reaction Si2H6* + Br* → SiH3SiH2* + HBr* on Sc/Si-terminated ScSi(010) (axes c < a < b) by harmonic transition-state theory on rev-vdW-DF2 (remark: this method missed its lab check on barriers; no saddle, and the path may rise further) → log10 of the forward rate constant in s⁻¹ at 200 °C, per site at unit coverages -17.5, log10 of the forward rate constant in s⁻¹ at 300 °C, per site at unit coverages -11.8, log10 of the forward rate constant in s⁻¹ at 400 °C, per site at unit coverages -7.8, 300 °C reverse rate constant per site at unit coverages, log10(k/s⁻¹) 7.1
4H-SiC(0001) with one hydrogen atom on every top Si atom, reaction Si-H* + InMe3 → Si-InMe2* + CH4 (ligand exchange on a hydrogen-ended surface), simulation box cross-sectional area: 0.98 nm2 by transition-state theory on r2SCAN+rVV10 (remark: not checked against measurements; on the hexagonally stacked one of this polytype's two terraces) → base-10 logarithm of the forward reaction rate (s⁻¹ per vacant site) for the gaseous reactant at 1 Torr and 100 °C -17.7, base-10 logarithm of the forward reaction rate (s⁻¹ per vacant site) for the gaseous reactant at 1 Torr and 200 °C -14.0, base-10 logarithm of the forward reaction rate (s⁻¹ per vacant site) for the gaseous reactant at 1 Torr and 300 °C -11.6, base-10 logarithm of the forward reaction rate (s⁻¹ per vacant site) for the gaseous reactant at 1 Torr and 400 °C -9.8, log10 of the first-order rate constant in s⁻¹ for barrier crossing from the adsorbed state at 100 °C -10.0, log10 of the first-order rate constant in s⁻¹ for barrier crossing from the adsorbed state at 200 °C -5.2
aqueous oxidation of the Si-Si bond of Si(OH)3-SiH2PH2 (a cluster model of phosphorus-doped silicon) by HO2⁻, stepwise oxidation mechanism, 3 additional explicit waters, etchant concentration 1 mol/L by PBE0-D3(BJ)/SMD//B3LYP-D4 (remark: this method missed its lab check) → relative Gibbs energy of the pre-reactive complex (25 °C, separated reactants as zero) -20.5 kJ/mol, free energy of the Si–O bond-forming transition state TS1 relative to the isolated reactants at 25 °C 21.5 kJ/mol, Gibbs energy of the addition intermediate at 25 °C measured from the isolated reactants 5.5 kJ/mol, G_rel of TS2 (Si–O formation + Si–Si scission + O–O scission + H transfer, 25 °C, zero at isolated reactants) 21.4 kJ/mol, relative Gibbs energy of the post-reaction complex (25 °C, separated reactants as zero) -539.4 kJ/mol
bixbyite In2O3 (space group No. 206), selenium replacing oxygen, μ_tot(q = +3) = 1 μB, μ_tot(q = +2) = 0 μB, q = +2 in a metastable atomic configuration by DD-r2SCAN (remark: it has rearranged away from the named sites; one charge is never the lowest (negative U); the host also self-traps holes; such barriers missed their lab check, and real ones can be far lower) → hole capture barrier Eb (classical, CCD, initial charge state q = +2) 0.06 eV, Marcus activation energy for hole capture by the defect in charge state +2 0.02 eV
aluminum- and hydrogen-doped tetragonal Hf0.5Zr0.5O2 (space group P42/nmc) with Al on 3.12% of the cation sites and H on 1.56% of the anion sites, relaxed lattice parameters and positions (zero stress), one Zr16Hf15AlO63H SQS, no configurational averaging by HSE06 (remark: not checked against measurements; the tetragonal cell is distorted, and is tetragonal only on average) → smallest pseudocubic lattice constant 5.067 Å, middle pseudocubic lattice parameter 5.082 Å, longest pseudocubic lattice parameter 5.216 Å
Ge(111) surface with each topmost Ge atom bonded to one H atom, etch step (*Ge)GeF3 + H2O(g) → *GeH + GeF3(OH)(g) (H2O breaking the last Ge-Ge back bond), simulation box with 1.25 nm² in-plane area by HSE06-D3(BJ)//r2SCAN+rVV10 (remark: its k-points omit Γ, so the gap may be too wide) → calculated band gap of the thin slab before the reaction step, including surface states 1.82 eV, HOMO level of the slab before the etch step (E_vac = 0) -5.74 eV, slab conduction band minimum (CBM) including surface states, relative to vacuum, before reaction -3.93 eV, calculated transition-state bandgap of the thin slab with surface states 1.81 eV, calculated HOMO–LUMO gap of the thin slab after the step (including surface states, any gaseous product removed) 1.82 eV, highest occupied energy level of the slab relative to vacuum after the reaction step and removal of any gaseous product -4.87 eV
clean Cu(111) surface after addition of 18.2 H/nm², recoil ejection of Cu from the surface, Cu launched straight out along the surface normal, E_recoil = 5.688 eV, 9×Cu-Cu + 3×Cu-H bonds, 0.85 Å under the highest atom, A = 0.66 nm², T = 0 K, one run by r2SCAN molecular dynamics → ΔE_pot at 126.15 fs 5.05 eV, ΔE_pot at 167.95 fs 5.23 eV
monoclinic ZrO2 (space group No. 14), defect pair of silicon replacing zirconium and fluorine replacing oxygen, charge +1, at a 3-fold site of O, C1 symmetry, atom: the defect's Si, with 5 O as neighbours by r2SCAN → Einstein wavenumber ν̃_E in the stiffest direction with the remaining atoms held fixed 535 cm-1, Einstein wavenumber along the intermediate principal axis (all other atoms fixed) 485 cm-1, Einstein wavenumber along the softest principal axis (all other atoms fixed) 473 cm-1
fluorite CaF2, defect pair of a native fluorine interstitial and sodium replacing calcium, charge 0, Cs symmetry, local vibrational mode: the 3rd highest of 3, an asymmetric Na-F-Ca stretch by r2SCAN (remark: the structure may be metastable in r2SCAN; the structure changed as it relaxed; less sure, as it changed much in a smaller cell; may lie within the host's longitudinal optical band) → fraction of the mode's kinetic energy on one F atom 1.76 Å from the defect F atom 0.15, fraction of the mode's kinetic energy on one F atom 1.69 Å from the defect F atom 0.13, KE(defect F)/KE(mode) 0.09, kinetic energy distribution (KED) fraction for one calcium atom 2.29 Å from the defect's fluorine 0.03
the reaction AlI* + H* → Al* + HI* on Al/Cu-terminated θ-CuAl2(101) by optB88-vdW//rev-vdW-DF2 (remark: the same calculation in rev-vdW-DF2 missed its lab check; only an estimate, as no saddle converged) → barrier height from the separately adsorbed reactants 1.83 eV
a-In-Ga-O (cation ratio In:Ga = 2:1), O atom (bonded to 1 In and 2 Ga; 3.15 Å from the defect) at an O vacancy holding one H (charge -1; as H on metal; the missing O was bonded to 2 In and 2 Ga; nearest metals In at 1.9 Å, Ga at 1.9 Å, Ga at 2.1 Å, In at 2.6 Å and Ga at 3.5 Å) by r2SCAN (remark: such values missed their lab check; a learned potential made the glass; metals trap two of the electrons, and in HSE06 such forms are almost never as stable as charge +1) → ¹⁷O QCC (C_Q) 3.63 MHz, asymmetry parameter of the nuclear quadrupole interaction 0.34
a-Ga-Zn-O (cation ratio Ga:Zn = 1:1), O atom (bonded to 2 Ga and 1 Zn; 3.51 Å from the defect) at interstitial H (charge -1; as H on metal; nearest metals Ga at 1.5 Å, Zn at 2.1 Å, Ga at 2.7 Å, Zn at 2.9 Å and Ga at 3.1 Å) by HSE06 on r2SCAN geometries (remark: such values missed their lab check; a learned potential made the glass; usually not the lowest form at this charge; includes a lasting rearrangement of the glass) → ¹⁷O QCC (C_Q) -3.59 MHz
α-cristobalite SiO2(101) with 4.9 single silanols per nm², etch step (*NH)SiF2(CH3) + HF(g) + NH3(g) → *NH2 + NH3(g) + SiF3(CH3)(g) (HF breaking the last Si-N back bond, with NH3 as the proton's relay), 1.63 nm² cell by r2SCAN+rVV10 (remark: this method missed its lab check on barriers; a lower path may exist; a proton is already shared or passed in the adsorbed state) → Ea (from the adsorbed state) 0.59 eV
H12Si108 model of a-Si:H with 10% H, reaction Si-Si + HCl → Si-Cl + H-Si of one molecule with one Si-Si bond, at one 2.29 Å bond picked for a low transition state, with the attacked Si bonded to 4 Si, and the leaving Si to 4 Si at angles of 62°, 111° and 138° to the bond, with the molecule beside it, before it reacts by r2SCAN+rVV10 (remark: a learned potential made the glass) → Bader effective charge of the Si being attacked 0.00 e, Bader charge of the leaving silicon -0.28 e, Bader charge on the Cl atom of the molecule -0.42 e, Bader charge on the transferred H atom 0.28 e
the reaction CH3C(O)CHC(CH2)O* → CH2C(O)CHC(CH2)O* + H* on Ir(100) by harmonic transition-state theory on r2SCAN+rVV10//rev-vdW-DF2 (remark: the same calculation in rev-vdW-DF2 missed its lab check on barriers) → log10 k_fwd (s⁻¹) at 200 °C 8.6, log10 k_fwd (s⁻¹) at 300 °C 9.4, log10 k_fwd (s⁻¹) at 400 °C 10.0, 300 °C reverse rate constant per site at unit coverages, log10(k/s⁻¹) 3.0
cubic Sc2O3 (space group Ia-3), Zr on Sc's site, on the Sc site with 6 O neighbours at a mean 2.12 Å, net spin 1 μB at charge 0 and 0 μB at charge -1 by HSE06 (remark: one charge is never the lowest (negative U); such values missed their lab check) → relaxation energy in charge state 0, from the equilibrium geometry of charge state -1 1.05 eV, SHR in charge state 0, from the geometry of charge state -1 23, accepting-mode phonon energy ħΩ for charge state 0, along the 0/-1 configuration coordinate 39 meV, relaxation energy in charge state -1, from the equilibrium geometry of charge state 0 0.92 eV, SHR in charge state -1, from the geometry of charge state 0 20, accepting-mode phonon energy ħΩ for charge state -1, along the 0/-1 configuration coordinate 39 meV